At the r2SCAN+rVV10 level, CdHg2SSe2 [Cmc21, No. 36] shows a mass per unit volume of 7.05 g/cm3, a formation energy with respect to competing phases of 39 meV atom⁻¹ and an atomisation energy per atom of 2.27 eV/atom. According to r2SCAN meta-GGA, H5Mn8 [P-4m2, No. 115] has a mass per unit volume of 6.12 g/cm3, a formation energy with respect to competing phases of -2 meV atom⁻¹, an atomisation energy per atom of 2.93 eV/atom and an electronic DOS g(E_F) of 0.23 per eV per atom. At the r2SCAN meta-GGA level, Ca2O8Sn3 [P63mc, No. 186] shows a mass per unit volume of 5.08 g/cm3, a formation energy with respect to competing phases of 81 meV atom⁻¹ and an atomisation energy per atom of 5.09 eV/atom. According to r2SCAN+rVV10, Cs2CuNbTe4 [Fddd, No. 70] has a mass per unit volume of 4.99 g/cm3, a formation energy with respect to competing phases of -1 meV atom⁻¹ and an atomisation energy per atom of 3.63 eV/atom. At the r2SCAN+rVV10 level, Bi2GaIn [P-4m2, No. 115] shows a mass per unit volume of 8.70 g/cm3, a formation energy with respect to competing phases of 66 meV atom⁻¹, an atomisation energy per atom of 2.65 eV/atom and an electronic DOS g(E_F) of 0.26 per eV per atom. According to r2SCAN meta-GGA, AuIn2La5 [I4/mcm, No. 140] has a mass per unit volume of 7.22 g/cm3, a formation energy with respect to competing phases of 46 meV atom⁻¹, an atomisation energy per atom of 4.04 eV/atom and an electronic DOS g(E_F) of 1.14 per eV per atom. At the r2SCAN meta-GGA level, Cu4Sc3Si4 [Immm, No. 71] shows a mass per unit volume of 5.08 g/cm3, a formation energy with respect to competing phases of -34 meV atom⁻¹, an atomisation energy per atom of 4.86 eV/atom and an electronic DOS g(E_F) of 0.20 per eV per atom. At the r2SCAN meta-GGA level, Ce3Pt4 [R-3] (no spin) shows a mass per unit volume of 13.27 g/cm3, an atomisation energy per atom of 6.09 eV/atom and an electronic DOS g(E_F) of 1.706 per eV per atom. According to r2SCAN meta-GGA, CuInS4Sn thiospinel [Imma, No. 74] has a mass per unit volume of 4.85 g/cm3, a formation energy with respect to competing phases of -17 meV atom⁻¹ and an atomisation energy per atom of 3.63 eV/atom. Experimentally, CuInS4Sn (cubic, Fd-3m) has a density of 4.906 g/cm³ (calculated from X-ray cell). At the r2SCAN meta-GGA level, Fe5Mn3 [Cmmm, No. 65] shows a mass per unit volume of 7.47 g/cm3, a formation energy with respect to competing phases of 83 meV atom⁻¹, an atomisation energy per atom of 4.04 eV/atom and an electronic DOS g(E_F) of 0.63 per eV per atom. According to r2SCAN meta-GGA, Se4SiZn2 [I-42m, No. 121] has a mass per unit volume of 4.69 g/cm3, a formation energy with respect to competing phases of 12 meV atom⁻¹ and an atomisation energy per atom of 3.23 eV/atom. At the r2SCAN meta-GGA level, Ni2SbTe [P-6m2, No. 187] shows a mass per unit volume of 8.59 g/cm3, a formation energy with respect to competing phases of 42 meV atom⁻¹, an atomisation energy per atom of 3.71 eV/atom and an electronic DOS g(E_F) of 0.59 per eV per atom.